Calculated properties

Crystal, Symmetry, Case, Theory, Calculated band gap [eV]
rhombohedral AgCl3Mg (11-20) surface, No. 148, 6.5 Å film, DFT-HSE06, 4.66